Computed values

[HISS] Si dangling bond (backed by two Si and one O) with As in place of the Si near the interface of SiO2 on Si0.75Ge0.25(001) strained to Si, 0.8 Å from interface 2 on the Si₀.₇₅Ge₀.₂₅ side (remark: one site in one model; not checked against measurements): passivation reaction energy (negative if exothermic) exchanging atoms with grey As and Si (Fermi level at mid-gap of Si0.75Ge0.25) = 0.07 eV